At the r2SCAN+rVV10 level, GaSiS (space group R-3m) shows a volume of 21.3 Å³ per atom.
According to r2SCAN meta-GGA, Cu in dilute solid solution in ScTi4N4 (space group C2/m) has a heat of solution of Cu of 3.06 eV, a heat of solution of Cu at saturation of 3.14 eV, a change of volume by one atom of Cu of 9.2 Å³ and an excess of the heat at saturation over that from the element of 0.07 eV.
According to r2SCAN meta-GGA, Ba4CoTa2NbO12 (space group R-3m) has a volume of 13.8 Å³ per atom.
At the DFT (PBEsol) level, A15 Ta3Sn shows a shear modulus of 35 GPa and a Young's modulus of 98 GPa.
At the r2SCAN+rVV10 level, the (001) surface of (CO2)(TeF6) (space group Cmmm) shows a surface energy of 0.11 J/m².
According to r2SCAN meta-GGA, CsBaVO4 (space group Pnma) has a bulk modulus of 50 GPa.
According to r2SCAN meta-GGA, LiMg2Al2PTe4 (space group C2) has a volume of 29.1 Å³ per atom.
At the r2SCAN meta-GGA level, a (12-2)-oriented Li6SrCa3P2N8 surface (space group P2_1/c) shows an ionization energy of 3.05 eV.
At the HSE06+D3 level, Cd7Zn2(OH)Se2S6Cl (space group P2_1/m) shows a formation energy of -0.84 eV per atom.
According to r2SCAN meta-GGA, a (301)-oriented AcSn3 surface (space group I4/mmm) (remark: perhaps lowered by a distortion) has a surface energy of 0.57 J/m².
According to r2SCAN meta-GGA, Tl2Ce4O11 (space group P2_1/c) has a magnetic moment of 0.00 μB per atom.
According to r2SCAN meta-GGA, Rh2TlAl (space group P4/mmm) has a formation energy of -0.51 eV per atom.